According to r2SCAN+D3(BJ), CH₃F (P2₁/c, monoclinic) has a volume of 8 A^3/atom.